DFT results

compound  symmetry  functional  V 3d PDOS at E_F (states/eV/V atom)  Mn 3d PDOS at E_F (states/eV/Mn atom)  Si 3p PDOS at E_F (states/eV/Si atom)
monoclinic VMnSi4  C2/m  DFT-r2SCAN  0.78  0.72  0.068